DFT results

PBEsol on r2SCAN geometries gives the recoil ejection of Br from the surface of bromine-modified reconstructed m-HfO2(001), with O replaced by 2 Br (0.9 per 100 Å²) (kick along the outward normal to the Br atom, which has 1 Br-Hf bond to the surface and is outermost, 1.06 nm² cell at 0 K) (remark: not checked against measurements) a frozen-atom removal energy (to take neutral Br far away with every atom frozen) of 5.13 eV.